Computed values

| Crystal | Symmetry | Case | Theory | Remark | Result | measured |
|---|---|---|---|---|---|---|
| orthorhombic Sr3Cu2O5 | Immm | - | vdW-DF-cx | - | density of states within about 0.2 eV of the Fermi energy 0.233 states/eV per atom | - |
| tetragonal CoPt | I41/amd | - | HSE06 | doubtful: the run may have ended in a false, metastable or unconverged electronic or spin state | density of states within about 0.2 eV of the Fermi energy 0.430 states/eV per atom; spin polarization ratio near the Fermi energy -47.53 %; maximum spin magnetic moment on a single atom 2.232 μB | CoPt (CuAuI type, P4/mmm): ordered moment = 1.6 μB (for Co, ordered) |
| hexagonal CrRu2(10-10) surface | P63/mmc | 10.7 Å film | r²SCAN | doubtful | density of states within about 0.2 eV of the Fermi energy 0.853 states/eV per atom; spin polarization ratio near the Fermi energy 3.35 %; maximum spin magnetic moment on a single atom 3.124 μB | - |
| Co2ZnSi | Fm-3m | (110) surface, 3.9 Å film | vdW-DF3-opt2 | doubtful: the average over energy may be far from the value at the Fermi level itself, and can even change the other way | density of states within about 0.2 eV of the Fermi energy 1.383 states/eV per atom | - |
| L12-ordered AgCu3(111) surface | - | 8.6 Å film | TM | - | density of states within about 0.2 eV of the Fermi energy 0.278 states/eV per atom | - |
| Ta | Im-3m | (001) surface, 8.2 Å film | HSE06 | - | density of states within about 0.2 eV of the Fermi energy 0.634 states/eV per atom | - |
| V5Al3 | I4/mmm | - | HISS | - | density of states within about 0.2 eV of the Fermi energy 0.440 states/eV per atom | - |
| ThPb3 | - | (111) film, about 11 Å thick, with Sn for the outermost Pb | PBEsol | - | density of states within about 0.2 eV of the Fermi energy 0.848 states/eV per atom | - |
| tetragonal YAlSi | I41md | - | WC | - | density of states within about 0.2 eV of the Fermi energy 0.132 states/eV per atom | - |
| Zr2TiCu | - | thin (110)-oriented layer, about 11 Å thick | PBEsol | - | density of states within about 0.2 eV of the Fermi energy 1.308 states/eV per atom | - |
| V4Mo | - | thin (0001)-oriented layer, about 9 Å thick ({111} on the underlying cubic axes) | HSEsol | - | density of states within about 0.2 eV of the Fermi energy 0.802 states/eV per atom | - |
| AgCu7 | - | (100) film, about 7 Å thick | mBEEF | - | density of states within about 0.2 eV of the Fermi energy 0.314 states/eV per atom | - |